Simulation summary

| crystal | symmetry | functional | D_calc [g/cm3] | energy above the convex hull of competing phases [meV atom⁻¹] | atomization energy per atom [eV per atom] | DOS at EF [per eV per atom] |
|---|---|---|---|---|---|---|
| ZrTa3C4 | Cmmm | r²SCAN | 12.29 | 0 | 8.29 | 0.29 |